{"formula": "product complex of the gas-phase protolysis Rh(EtCp)(CO)2 + PH3 → Rh(PH2)(CO)2 + EtCpH", "case": "singlet; EtCpH: 1-ethylcyclopentadiene", "xc": "ωB97X-D3(BJ)", "length of the Rh–C bond that is cleaved in the reaction [Å]": 2.15, "Mayer bond index of the Rh-C bond that the reaction cleaves": 2.16, "length of the H–P bond that is cleaved in the reaction [Å]": 2.73, "Mayer bond index of the H-P bond that the reaction cleaves": 0.00, "Rh–P distance (bond formed in the reaction) [Å]": 2.42, "Mayer bond order of the Rh–P bond formed in the reaction": 0.84}
{"formula": "hafnon (hafnium orthosilicate)", "case": "N–P defect pair (N(O)–P(Si)), charge state -1, total spin 1/2, approximate point group C1", "xc": "DD-PBE0 on HSE06 geometries", "remark": "this charge is never the stable one", "summed spin population Σρ(Hf) [electrons]": 0.70, "summed spin population Σρ(N) [electrons]": 0.00, "summed spin population Σρ(O) [electrons]": 0.26, "summed spin population Σρ(P) [electrons]": 0.01, "summed spin population Σρ(Si) [electrons]": 0.03}
{"formula": "Zr–O bond cleavage in Zr(OH)3-OZr(OH)3 (a cluster model of ZrO2) by H3PO4 in aqueous solution", "case": "no additional explicit waters, 1 M etchant, path with the incoming group binding the metal first", "xc": "LC-ωPBE-D3(BJ)/SMD//B3LYP-D4", "remark": "this method missed its lab check; includes the metal's uptake of water; the metal may hold too few waters; forms with a further bridge, which can be much lower, were left out", "ΔG(I4) relative to reactants at infinite separation, bond intact, new group other than water on the metal, 25 °C [kJ/mol]": -80.5, "Gibbs energy change from the separated reactants to the fifth transition state (Zr–O bond rupture) at 25 °C [kJ/mol]": -41.3, "Gibbs energy ΔG of the post-reactive complex relative to the reactants at infinite separation (25 °C) [kJ/mol]": -47.5}
{"formula": "rutile TiO2", "sg": "P42/mnm", "case": "Co on Ti's site, net spin 1 μB at charge 0 and 2 μB at charge -1, in a metastable form at charge -1", "xc": "HISS", "remark": "the same atoms are lower as another defect; a lower electronic state was found; depends on the cell's size; such values missed their lab check", "relaxation energy in charge state 0, from the equilibrium geometry of charge state -1 [eV]": 1.11, "HR factor, q = 0, starting at the q = -1 geometry": 24, "1D effective phonon energy ħΩ, charge 0, 0/-1 CCD [meV]": 41, "relaxation energy in charge state -1, from the equilibrium geometry of charge state 0 [eV]": 1.27, "HR factor, q = -1, starting at the q = 0 geometry": 26, "1D effective phonon energy ħΩ, charge -1, 0/-1 CCD [meV]": 44}